Computed values

Calculations on the gas-phase dissociative electron attachment e⁻ + disilazane → SiH3NHSiH2⁻ + H with ωB97M-V//ωB97X-D3(BJ) (remark: not checked against measurements) yield a thermochemical threshold energy at 0 K of 2.44 eV.
With DFT-r2SCAN, we obtain for the Cd_In defect in bixbyite In₂O₃ (lowest-energy structure taken separately for each charge) (remark: not checked against measurements) a lowest principal value of the elastic dipole (positive if it expands the crystal) (charge -1, Fermi level at the valence band top) of 3.3 eV, a middle principal value of the elastic dipole (positive if it expands the crystal) (charge -1, Fermi level at the valence band top) of 4.4 eV and a highest principal value of the elastic dipole (positive if it expands the crystal) (charge -1, Fermi level at the valence band top) of 4.5 eV.
Calculations on the aqueous cleavage of the Ge-Si bond of GeH3-SiH3 (a cluster model of SiGe) by OH⁻ (3 further explicit waters, etchant at 1 mol/L, direct path with no adduct) with DLPNO-CCSD(T)/CBS//B3LYP-D4 plus ωB97M-V/SMD solvation (remark: this method missed its lab check) yield a Gibbs energy of the reactant complex relative to the separated reactants (25 °C) of 32.0 kJ/mol, a Gibbs energy of the first transition state relative to the separated reactants (Ge-O forms and Ge-Si breaks, 25 °C) of 123.3 kJ/mol, a Gibbs energy of the intermediate relative to the separated reactants (with the bond broken and a new group on the center, 25 °C) of 105.2 kJ/mol, a Gibbs energy of the second transition state relative to the separated reactants (H transfer, 25 °C) of 114.6 kJ/mol and a Gibbs energy of the product complex relative to the separated reactants (25 °C) of 20.0 kJ/mol.
Calculations on (2,4-dimethylpentadienyl)(ethylcyclopentadienyl)ruthenium adsorbed on a full inhibitor layer of butanal (bound by butanal → C4H7O* + ½ H2; 3.8 per nm²) on Ru(0001) (clean surface) (1.57 nm² supercell) with rev-vdW-DF2//r2SCAN+rVV10 (remark: not checked against measurements) yield a molecular adsorption energy (negative if bound) of -0.60 eV.
Calculations on a free-standing β-Ga₂O₃ (001) slab (C2/m phase) with 3 cation layers (Miller indices referred to a 12.2 × 3.0 × 5.8 Å cell, clean surface) with r2SCAN+rVV10 (remark: not checked against measurements; it may have no barrier to the lower form; only metastable) yield a mean bond length of O bound to 2 cations (at the face with the higher vacuum level) of 1.80 Å, a mean Bader charge of O bound to 2 cations (at the face with the higher vacuum level) of -1.21 e, a mean bond length of O bound to 3 cations (at the face with the higher vacuum level) of 1.88 Å and a mean Bader charge of O bound to 3 cations (at the face with the higher vacuum level) of -1.30 e.
With DFT-r2SCAN, we obtain for TaN (P-6m2) (structure type WC, tensile axis ∥ [2-1-10], other σij = 0) a distance between the Ta-N neighbours that the load stretches most (at 0% tensile strain) of 2.226 Å, a distance between the Ta-N neighbours that the load stretches most (at 1% tensile strain) of 2.233 Å, a distance between the Ta-N neighbours that the load stretches most (at 2.5% tensile strain) of 2.244 Å, a distance between the Ta-N neighbours that the load stretches most (at 5% tensile strain) of 2.263 Å, a distance between the Ta-N neighbours that the load stretches most (at 7.5% tensile strain) of 2.283 Å and a distance between the Ta-N neighbours that the load stretches most (at 10% tensile strain) of 2.303 Å.
Calculations on an In atom (bonded to 6 O; 3.74 Å from the defect) at an O vacancy (charge +2; the missing O was bonded to 1 In, 1 Ga and 2 Zn; nearest metals Zn at 2.4 Å, Zn at 2.4 Å, Ga at 2.6 Å, Zn at 3.3 Å and Ga at 3.4 Å) in amorphous In-Ga-Zn-O (In:Ga:Zn = 1:1:2) with DFT-r2SCAN (remark: such values missed their lab check, which had only other elements; a learned potential made the glass; includes a lasting rearrangement of the glass) yield a quadrupole coupling C_Q of ¹¹⁵In of 242 MHz and a field-gradient asymmetry η of 0.74.
With DFT-PBEsol, we obtain for Nb (DFT-r2SCAN optimised crystal structure) a product ρλ of resistivity and mean free path (constant mean free path) of 3.93 ×10⁻¹⁶ Ω m².
With PBE0-D3(BJ)//ωB97X-D3(BJ), we obtain for the appearance of I⁺ from gaseous SiFI under electron impact (co-products: SiF + 2 e⁻) (remark: not checked against measurements) a thermochemical threshold energy at 0 K of 13.48 eV.
Calculations on perovskite SrTiO3 with 1 Zr for Ti in 4 formula units ((111) film at -2% biaxial strain, space group P1, pseudocubic axes a ≤ b ≤ c) with DFT-PBEsol (remark: the same calculation in r2SCAN+rVV10 missed its lab check; for one orientation of the dopants; the cell is polar, so this may be a frozen ferroelectric's response; r2SCAN+rVV10 missed a lab check of how strain shifts anatase's soft mode; omits the quantum motion that keeps real SrTiO3 non-polar) yield a soft-mode frequency along a of 53 cm-1, a soft-mode frequency along b of 53 cm-1, a soft-mode frequency along c of 214 cm-1, a soft-mode share of the ionic permittivity along a of 0.17, a soft-mode share of the ionic permittivity along b of 0.87 and a soft-mode share of the ionic permittivity along c of 0.22.
Calculations on SiBr2 adsorbed on Si-terminated tetragonal MoSi2(112) with optB88-vdW//rev-vdW-DF2 (remark: the same calculation in rev-vdW-DF2 missed its lab check on binding energies) yield a harmonic free energy of adsorption at 10 Pa (200 °C) of -0.84 eV, a harmonic free energy of adsorption at 10 Pa (300 °C) of -0.57 eV and a harmonic free energy of adsorption at 10 Pa (400 °C) of -0.31 eV.
Calculations on the gas-phase dissociation allyl → CH2=C=CH2 + H (parent molecule: allyl radical) with ωB97M-V//ωB97X-D3(BJ) (remark: not checked against measurements) yield a bond dissociation energy at 0 K of 2.37 eV.